At the PBEsol level, rhombohedral MoWSi3C5 (R3m) shows a N(E) within ~0.2 eV of EF of 0.330 states/eV per atom.